Computed values

| Formula | Space group | Functional | Result |
|---|---|---|---|
| cubic sodium lead sulfide NaPb3S4 | No. 221 | r2SCAN | crystallographic density Dx 6.52 g/cm3; cohesive energy 3.39 eV atom⁻¹; electronic DOS g(EF) 0.376 per eV per atom |
| hexagonal zirconium osmium phosphide ZrOsP | No. 189 | PBEsol | net magnetic moment μ 0.00 μB per atom |
| rhombohedral magnesium gallium telluride MgGa2Te2 | No. 166 | rev-vdW-DF2 | formation energy per atom -0.32 eV atom⁻¹ |
| hexagonal barium strontium gold antimonide BaSrAu2Sb2 | No. 187 | PBEsol with the coupling to phonons, with spin-orbit coupling | Sommerfeld coefficient with SOC 3.66 mJ/(mol K²) |